First-principles data

Within DFT-HSE06, a vacant O site near the interface of SiO2 on the (001) surface of Si0.75Ge0.25 strained to Si (0.2 Å deep in Si0.75Ge0.25, measured from interface 2, 2-fold coordinated by Si) (remark: one site in one model; one charge is only metastable; a charge may be bound only by the small cell; this method missed its lab check) is found to have a defect level above the Si0.75Ge0.25 VBM for a change of charge from +1 to 0 with atoms frozen in the initial-state geometry of -0.22 eV, a relaxation energy after the vertical transition from charge +1 to 0 of 0.79 eV and a configuration-coordinate difference ΔQ between the +1 and 0 charge states of 4.4 amu^½ Å.
a Si vacancy close to the interface of a Si0.75Ge0.25 epilayer pseudomorphically strained to Si(001) (0.7 Å into Si0.75Ge0.25 from interface no. 1, site having 1 Ge and 3 Si atoms as bonding partners) was studied in DFT-HSE06 (remark: one site in one model; this method missed its lab check; includes rebonding), where its defect level above the Si0.75Ge0.25 VBM for a change of charge from -1 to -2 with atoms frozen in the initial-state geometry equals 0.98 eV, its relaxation energy after the vertical transition from charge -1 to -2 equals 0.29 eV, its defect level above the Si0.75Ge0.25 VBM for a change of charge from -2 to -1 with atoms frozen in the initial-state geometry equals 0.42 eV, its relaxation energy after the vertical transition from charge -2 to -1 equals 0.27 eV and its configuration-coordinate difference ΔQ between the -1 and -2 charge states equals 7.1 amu^½ Å.